## trigonal Y2Pd6Sb3 (yttrium palladium antimonide) (P31m), In dopant on a Sb site, 1-in-9 replacement
HSE06 results
near-Fermi-level density of states (DOS, window half-width ≈ 0.4 eV): 0.341 states/eV per atom

## monoclinic silver(I) tellurite(001) slab (P21/c), 3.6 Å thin film
PBEsol results
CBM depth below vacuum: 2.77 eV

## cubic bismuth orthosilicate (I-43d), Zn dopant on a Si site, 1-in-6 replacement
r²SCAN+rVV10 results
total spin moment ms of the cell: 2 Bohr magnetons
highest spin moment of any atom: 0.155 Bohr magnetons

## tetragonal Sc-Ni-Au compound ScNi2Au (P4/mmm), neutral Sc-on-Au antisite defect, 32-atom cell, μi = μi(pure element)
PBEsol results
E_form: 1.13 eV